Computed values

WC gives a sheet of tellurium monoiodide (-1.5% in-plane biaxial strain) an electron affinity of 4.58 eV.
SevenNet-0 (machine-learned potential) gives Ba₂PbSnO₆ (P4/mmm) a lowest optical phonon at the zone centre (negative if imaginary) of -75.84 cm⁻¹.
PBE+D3 gives Ag₆AsPO₈ (P23) (pressure: 8 GPa) (remark: doubtful) a density of states within about 0.4 eV of the Fermi level of 0.069 states/eV per atom.
LDA gives B1 hafnium nitride (+3% (001) biaxial strain) a density of states within about 0.2 eV of the Fermi level of 0.301 states/eV per atom, a mean Fermi velocity of 10.80 10⁵ m/s, an energy relative to the unstrained cell of 41.57 meV/atom and a mean in-plane stress, positive in tension of 18.44 GPa.